Calculated properties

At the HSE06-D3(BJ)//r2SCAN+rVV10 level, the reaction CH3* + H* → CH4(g) (recombinative desorption) at the two atoms of one dimer (Si-CH3 and Si-H) on otherwise Cl-terminated Si(001)-(2×1) (2.36 nm² cell) (remark: r2SCAN+rVV10 missed its lab check on barriers; the reference surface relaxed to a lower form) shows an activation energy of 2.81 eV and a reverse activation energy relative to the adsorbed products of 0.94 eV.

At the r2SCAN+rVV10 level, the reaction O-Zr(C5H5)(NMe2)2* → O-Zr(C5H5)(NMeCH2)* + HNMe2 (hydrogen transfer between ligands; following O-H* + ZrCp(NMe2)3 → O-Zr(C5H5)(NMe2)2* + HNMe2; the grafted Zr is bonded to one O of the surface) on α-cristobalite SiO2(101) terminated by 4.9 non-geminal single silanol groups per nm² (1.63 nm² cell) (remark: not checked against measurements) shows an activation energy of 1.49 eV and a reverse activation energy from the adsorbed products of 0.84 eV.

According to HSE06-D3(BJ)//r2SCAN+rVV10, the etch step (*Ge)2(*GeH)Si(OH) + HBr(g) → (*Ge)2(*GeH)SiBr + H2O(g) (HBr replacing OH) on OH/H-terminated Si0.5Ge0.5(100) (OH on Si and H on Ge in each dimer, alternating sides of the row) (at the Si that starts bonded to O at 1.66, Ge at 2.39, Ge at 2.39 and Ge at 2.46 Å, whose 1.66 Å bond breaks, 1.22 nm² cell) (remark: r2SCAN+rVV10 missed its lab check on barriers; one random arrangement of the alloy) has an activation energy from the adsorbed state of 0.61 eV, a transition-state energy relative to the separated reactants of 0.14 eV and a reverse activation energy relative to the adsorbed products of 0.96 eV.